Simulation summary

Within r²SCAN+rVV10, Be-substituted rocksalt MgO (1 Be_Mg per 16-f.u. cell) ((001) film clamped to the lattice of NbN, space group Cm, pseudocubic axes a ≤ b) (remark: not checked against measurements; includes local shifts around the defects) is found to have a polar displacement parallel to a averaged over magnesium sites of 0.031 angstrom, an avg. Mg polar shift ∥ b of 0.031 angstrom, an average polar displacement of Mg along c of 0.011 angstrom and a polarization estimated from nominal ionic charges of 14.6 μC cm⁻².

O migration by the interstitial mechanism in C54 TiSi2 (space group Fddd) (path: the lowest for long-range travel along one line) was studied in RPBE (remark: not checked against measurements), where its diffusion barrier equals 0.36 eV.

Within r²SCAN + spin-orbit coupling + Boltzmann transport with a constant mean free path, Rh$_5$Sr$_2$B$_4$ (space group Fmmm) (crystal structure from r²SCAN, cell edges a, b, c in order of increasing length) (remark: not checked against measurements) is found to have an orbital contribution to the transverse MR ratio (3-axis avg., B·λ = 100 T·nm) of 1.5 %, an orbital contribution to the transverse MR ratio (3-axis avg., B·λ = 1000 T·nm) of 43 %, an orbital LMR at B × MFP = 100 T nm (mean of three axes) of 0.62 % and an orbital LMR at B × MFP = 1000 T nm (mean of three axes) of 17 %.

the elementary step SiHF$_3$* + * → SiF$_3$* + H* on Rh(111) was studied in r²SCAN+rVV10//rev-vdW-DF2 (remark: not checked against measurements; the slab's lower magnetic state isn't used), where its ΔE$_r$ (each adsorbed species calculated separately) equals -1.57 eV.

Within DFT-r2SCAN, InCd$_3$ (space group Pm-3m) (remark: not checked against measurements; the lattice has imaginary phonons at 295 K in one or more functionals) is found to have a ballistic-limit conductance per cross-sectional area, current crossing the (001) plane of 0.883 ×10¹⁵ S/m², a ballistic-limit conductance per cross-sectional area, current crossing the (110) plane of 0.876 ×10¹⁵ S/m², a ballistic-limit conductance per cross-sectional area, current crossing the (111) plane of 0.863 ×10¹⁵ S/m² and a direction-averaged specific Sharvin conductance of 0.873 ×10¹⁵ S/m².

An I atom (bonded to Si, and to Si of the surface) of intact adsorbed SiH2I2 on pristine (010) facet of Pnma NiSi (smallest lattice constant b) (adsorbed at a surface density of 0.89 × 10¹⁴ per cm²) was studied in RPBE ΔSCF on r²SCAN+rVV10 geometries (remark: its lab check passed, but had no case like this; the thin slab distorts; the surface is metastable, as it has a lower form; partly dissociated, with a bond stretched by over 18%; at best metastable, as a reacted form is lower), where its I 3d5/2 core-level binding energy relative to E$_F$ (calibrated against one experimental peak) equals 619.90 eV.

An In atom (bonded to 5 O at 2.03 to 2.20 Å) in low-density a-InGaZnO$_4$ (ρ = 4.75 g/cm³) (no defects, quench #2) was studied in DFT-r2SCAN (remark: such values missed their lab check, which had only other elements; a learned potential made the glass), where its quadrupole coupling constant C_Q of ¹¹⁵In equals -276 MHz and its EFG tensor asymmetry equals 0.24.

Within DFT-r2SCAN, an O atom (bonded to 2 In and 1 Ga; 3.29 Å from the defect) at interstitial H (charge -1; as H on metal; nearest metals In at 2.0 Å, In at 2.0 Å, In at 2.3 Å, Zn at 3.0 Å and Zn at 3.0 Å) in amorphous oxide with a metal composition of In:Ga:Zn = 4:2:3 (remark: not checked against measurements; a learned potential made the glass; usually not the lowest form at this charge; includes a lasting rearrangement of the glass; without the cell's charged background, about 0.2 eV higher per unit of positive charge; with the core hole its sign may differ) is found to have a ΔE$_B$(O 1s, initial state) with respect to the pristine-film O average of 0.07 eV and an initial-state O 1s core-level binding energy shift relative to the same atom in the defect-free structure of -0.34 eV.

the aqueous conversion of [Ta(C3H2O4)(C3H3O4)(OH)2(H2O)] (distorted octahedral, singlet, ligand bound by 3 carboxyl O, protonated at carboxyl O) to [Ta(C3H2O4)(C3H3O4)(OH)2] (octahedral, singlet, ligand bound by 4 carboxyl O, protonated at carboxyl O) (balanced by liquid water; ligand, in any protonation state: malonate) was studied in r²SCAN-D4/SMD//B3LYP-D4 with no outer waters (remark: not checked against measurements), where its ΔG°(25 °C) equals -12.8 kJ/mol.

Sc-substituted wurtzite AlN (41.7% cation-site substitution) ((0001) thin film under -2% biaxial strain, one quasirandom Al$_{28}$Sc$_{20}$N$_{48}$ supercell) was studied in r²SCAN+rVV10 (remark: not checked against measurements), where its v$_L$ along c at constant D equals 8.75 km s⁻¹.

Within harmonic transition-state theory on optB88-vdW//rev-vdW-DF2, the reaction PF3* → PF2* + F* on Ru/Si-terminated CsCl-type RuSi(110) (remark: the same calculation in rev-vdW-DF2 missed its lab check on barriers) is found to have a log₁₀ of the forward rate constant k$_f$ (s⁻¹) at 200 °C of 1.5, a log₁₀ of the forward rate constant k$_f$ (s⁻¹) at 300 °C of 3.5, a log₁₀ of the forward rate constant k$_f$ (s⁻¹) at 400 °C of 4.9, a 300 °C reverse rate constant per site at unit coverages, log10(k/s⁻¹) of 2.6 and a log10 of the reactive sticking probability at 300 °C of -0.6.

The reaction P-O + NH3 → P-NH2 + H-O of one molecule with one P-O bond in B- and P-doped silica glass with B:P:Si = 3:2:14 (simulated as Si$_{28}$B$_6$P$_4$O$_{75}$) (for one reaction site picked to give a low-energy transition state, where O joining 1 B and 1 P at 110° is displaced from P bonded to 4 O, breaking a 1.56 Å bond) was studied in r²SCAN on r²SCAN+rVV10 geometries (remark: the same calculation in r2SCAN+rVV10 missed its lab check on reaction energies; the glass is a bond-switching model; other bonds change too; includes a lasting rearrangement of the glass), where its ΔE$_r$ with respect to the isolated gas molecule and the empty glass host (exothermic if < 0) equals 0.09 eV.

an O vacancy with added 2 H near the interface of amorphous HfO2 on amorphous InGaZn4O7 (6.7 Å into the amorphous InGaZn4O7 from interface 1) was studied in HISS (remark: one site in one model; a lower structure may be missing; the passivant doesn't stay bonded at the defect; includes a wider rearrangement of the stack; not checked against measurements), where its binding energy of 2 H relative to free atoms (positive = bound), with the Fermi level at the valence band maximum of amorphous InGaZn$_4$O$_7$ equals 10.43 eV and its binding energy of 2 H relative to free atoms (positive = bound), with the Fermi level at midgap of amorphous InGaZn$_4$O$_7$ equals 7.04 eV.

A surface Ga atom (bonded to 3 As, and to C of the adsorbate; 0.1 Å below the adsorbate-free surface's top heavy atom) beside reacted ZnEt2 (split into C2H5Zn (on As) and C2H5 (on Ga)) on clean GaAs(110) (adsorbed at a surface density of 0.74 × 10¹⁴ per cm²) was studied in r²SCAN ΔSCF on r²SCAN+rVV10 geometries (remark: its lab check passed, but had no case like this; its calibration, in a metal, may not carry over; other products may be lower), where its Ga 2p3/2 XPS peak position on a binding-energy scale zeroed at the adsorbate-free surface's vacuum level and calibrated with one measured line equals 1121.46 eV.

PO* on Ru(10-15) was studied in optB88-vdW//rev-vdW-DF2 (remark: the same calculation in rev-vdW-DF2 missed its lab check), where its formation energy relative to H$_2$O(g), PH$_3$(g) and H$_2$(g) equals -2.72 eV.

Within rev-vdW-DF2, Rh in place of one Mo atom 5.0 Å below the Si-terminated tetragonal MoSi2(112) surface is found to have a vertical offset of Rh above the highest atoms of the clean substrate of -5.03 angstrom, an off-center displacement of Rh of 0.01 angstrom, a nearest-neighbor Rh–Si distance of 2.61 angstrom, a nearest-neighbor Rh–Mo distance of 3.15 angstrom, a Bader charge on Rh of -0.73 e and a maximum atomic displacement d$_{max}$ in the host of 0.17 angstrom.

A C atom (bonded to O and Ru, and to Ti of the surface) of intact adsorbed tricarbonyl(1,3-cyclohexadiene)ruthenium on clean TiN(100) (adsorbed at a surface density of 0.86 × 10¹⁴ per cm²) was studied in r²SCAN ΔSCF on r²SCAN+rVV10 geometries (remark: not checked against measurements), where its core-level C 1s binding-energy shift (relative to C bonded to O and Ru in gaseous Ru(chd)(CO)3, after adding the adsorbate-free surface's work function) equals -5.46 eV, its initial-state part of the C 1s shift (relative to C bonded to O and Ru in gaseous Ru(chd)(CO)3, after adding the adsorbate-free surface's work function) equals -1.76 eV and its final-state (screening) part of the C 1s shift (relative to C bonded to O and Ru in gaseous Ru(chd)(CO)3, after adding the adsorbate-free surface's work function) equals -3.70 eV.

Within r²SCAN+rVV10, an m-Hf$_{0.5}$Zr$_{0.5}$O$_2$ (001) slab in vacuum (P21/c, 8 cation layers) (27 Å² in-plane cell with alternate Hf and Zr layers, 2 O replaced by 2 × 2 F at each of the two surfaces) (remark: not checked against measurements) is found to have a percent change in the distance between cation planes 1 and 2 with respect to the bulk (counting from the side with the higher vacuum level) of 1.3 %, a percent change in the distance between cation planes 2 and 3 with respect to the bulk (counting from the side with the higher vacuum level) of -0.2 %, a percent change in the distance between cation planes 3 and 4 with respect to the bulk (counting from the side with the higher vacuum level) of -0.1 %, a percent change in the distance between cation planes 4 and 5 with respect to the bulk (counting from the side with the higher vacuum level) of -0.1 %, a percent change in the distance between cation planes 5 and 6 with respect to the bulk (counting from the side with the higher vacuum level) of -0.1 % and a percent change in the distance between cation planes 6 and 7 with respect to the bulk (counting from the side with the higher vacuum level) of -0.3 %.

Within CCSD(T)//ωB97X-D3(BJ), the gas-phase dissociative electron attachment e⁻ + AlHF2 → AlHF + F⁻ (remark: not checked against measurements) is found to have a 0 K thermochemical limit for the reaction of 3.48 eV.

gaseous Zn(CH2tBu)Cl (name: chloro(neopentyl)zinc) was studied in binary-encounter-Bethe (BEB) theory on Hartree-Fock orbitals with an ωB97M-V threshold (remark: not checked against measurements), where its total electron-impact ionization cross section at 10 eV equals 0.00410 Å², its total electron-impact ionization cross section at 12 eV equals 0.305 Å², its total electron-impact ionization cross section at 15 eV equals 2.00 Å², its total electron-impact ionization cross section at 20 eV equals 6.13 Å², its total electron-impact ionization cross section at 30 eV equals 12.2 Å² and its total electron-impact ionization cross section at 50 eV equals 17.4 Å².

Li in an interstitial site at the coherent twin boundary with (111) twin plane in ZnSe (space group F-43m) (rotation-type twin, total supercell charge +1) was studied in DFT-r2SCAN, where its Q$_{Bader}$(Li), lowest-energy fault site equals 0.87 e, its nearest-neighbour distance of Li at the lowest-energy site in the fault equals 2.471 angstrom, its Bader charge on Li in the bulk-like region far from the fault equals 0.87 e and its Li nearest-neighbour distance far from the fault plane equals 2.472 angstrom.

The etch step (*O)3SiH + HF(g) + H2O(g) → (*O)2SiHF + *OH + H2O(g) (HF breaking the Si-O back bond, with H2O as the proton's relay) on hydroxylated (101) face of α-cristobalite (SiO$_2$) bearing 4.9 Q³ silanols per nm² (1.63 nm² supercell) was studied in HSE06-D3(BJ)//r²SCAN+rVV10 (remark: not checked against measurements; a better way to the gas may need less), where its energy required to desorb the volatile reaction product equals 0.49 eV.

Ag5/Ta(110) (most stable structure located, not reacted with the substrate) was studied in DFT-PBEsol (remark: the same calculation in r2SCAN+rVV10 missed its lab check), where its binding energy per atom relative to isolated adatoms (positive = bound) equals 0.05 eV, its ΔE for detaching one adatom to infinite separation on the surface equals 0.08 eV, its E/atom above the bulk metal equals -0.32 eV, its binding energy per atom relative to free atoms (positive = bound) equals 3.40 eV and its energy required to break up into separate 3- and 2-atom clusters on the surface equals 0.12 eV.

Within harmonic transition-state theory on RPBE//rev-vdW-DF2, the reaction of adsorbed Si$_2$H$_6$ with adsorbed Cl to give adsorbed SiH$_3$SiH$_2$ and adsorbed HCl on Ni-terminated δ-Ni$_2$Si(100), indexed with b < a < c is found to have a log10 of the forward reaction rate per site in s⁻¹ at unit coverages and 200 °C of -0.1, a log10 of the forward reaction rate per site in s⁻¹ at unit coverages and 300 °C of 2.2 and a log10 of the forward reaction rate per site in s⁻¹ at unit coverages and 400 °C of 3.9.

Within transition-state theory on r²SCAN+rVV10 (no better than guessing on published processes), the initial uptake of RuO4 after the inhibitor bis(dimethylamino)dimethylsilane (100 Pa; a layer with a one-molecule gap in each cell wherever it stays) on bare TiN(100) substrate compared with an amorphous Si$_3$N$_4$ substrate exposing 4.3 NH$_2$ and 4.3 NH sites per nm² (at 10 Pa precursor) (remark: this method missed its lab check on sticking probabilities; first steps on ideal surfaces, not a film's selectivity; one patch of a glass that a learned potential made; the limits are for a further step that takes 1 s or no time; the slab has a lower form; this approach missed its lab check on selectivity; uptake on TiN(100) is rough) is found to have a lower end of the estimated range of log10 of the TiN(100) versus Si$_3$N$_4$ uptake-rate ratio at 150 °C of 7.5, a lower end of the estimated range of log10 of the TiN(100) versus Si$_3$N$_4$ uptake-rate ratio at 250 °C of 6.9, a lower end of the estimated range of log10 of the TiN(100) versus Si$_3$N$_4$ uptake-rate ratio at 350 °C of 6.4, an upper limit of the common logarithm of the ratio of the uptake rate on the (100) surface of TiN to that on Si$_3$N$_4$ at 150 °C of 10.4, an upper limit of the common logarithm of the ratio of the uptake rate on the (100) surface of TiN to that on Si$_3$N$_4$ at 250 °C of 9.2 and an upper limit of the common logarithm of the ratio of the uptake rate on the (100) surface of TiN to that on Si$_3$N$_4$ at 350 °C of 8.4.

Within LC-ωPBE-D3(BJ)/SMD//B3LYP-D4, the aqueous cleavage of the Ge-Ge bond of GeH(GeH3)2-GeH3 (a cluster model of germanium) by HF2⁻ (3 further explicit waters, etchant at 1 mol/L, direct path with no adduct) (remark: this method missed its lab check; ωB97M-V's barriers for Ge and SiGe are far above those from measured etch rates) is found to have an effective activation Gibbs energy at 25 °C (maximum rise above the lowest preceding minimum, reactants included) of 177.5 kJ/mol and a log10 of the Eyring rate constant per bond (s⁻¹) at 25 °C and 1 M etchant of -18.3.

Within r²SCAN + transition-state theory with r²SCAN vibrations, LuSi (space group Cmcm) (0.2 at.% excess Si) (remark: this method missed its lab check on diffusion in compounds; a lower path may exist) is found to have an activation energy for net-transport (not tracer) diffusion of Si along the a axis at 300 °C of 2.13 eV, a log₁₀ of the a-axis Si diffusivity for net mass transport (not the tracer diffusivity) in cm²/s at 100 °C of -34.9, a log₁₀ of the a-axis Si diffusivity for net mass transport (not the tracer diffusivity) in cm²/s at 300 °C of -24.9, a log₁₀ of the a-axis Si diffusivity for net mass transport (not the tracer diffusivity) in cm²/s at 400 °C of -22.1, a pre-exponential factor of the net-transport (not tracer) diffusion coefficient of Si along a of 6e-07 cm²/s and an a-axis diffusion activation volume of Si for net transport, not tracer diffusion of 1.18 atomic volumes.

Within r²SCAN with semicore states, an O atom (bonded to 1 In, 1 Ga and 2 Zn at 1.89 to 2.14 Å) in amorphous In-Ga-Zn oxide (In:Ga:Zn = 2:1:1) (defect-free, quenched sample 7) (remark: such values missed their lab check; a learned potential made the glass) is found to have a ¹⁷O quadrupolar coupling constant C_Q of 3.28 MHz.

Within PBE0-D3(BJ), the gas-phase reaction ZrMeCl3 → ZrCl3 + Me (remark: not checked against measurements) is found to have a bond dissociation enthalpy at 298 K of 289.0 kJ/mol and a ΔS of reaction at T = 298 K and p = 1 bar of 148 J/(mol K).

Within CCSD(T)//ωB97X-D3(BJ), the gas-phase dissociative electron attachment e⁻ + GaH3(PMe3) → GaH2(PMe3) + H⁻ (remark: not checked against measurements) is found to have a 0 K thermochemical limit for the reaction of 2.73 eV.

Within r²SCAN+rVV10//rev-vdW-DF2, OH on O-precovered Ir(111) (9.7 O/nm²) (1.03 nm² surface supercell) (remark: the same calculation in rev-vdW-DF2 missed its lab check on clean surfaces; the layer rearranges into a higher form than its reference, and a lower one may exist; the search may have missed a lower arrangement of the layer) is found to have a formation energy relative to H$_2$O(g) and H$_2$(g) of 0.61 eV and a change in adsorption energy relative to the clean surface (positive = weaker binding) of 0.51 eV.

Within rev-vdW-DF2//r²SCAN+rVV10, the etch step *WBr2 + *Br → WBr3(g) (the W is an adatom, and takes Br from the terrace) on (110) surface of tungsten carrying 0.9 Br per nm² on the terrace (surface unit cell of 1.13 nm²) (remark: not checked against measurements) is found to have an E$_a$ of 1.32 eV and a transition-state energy relative to the adsorbed products of 0.26 eV.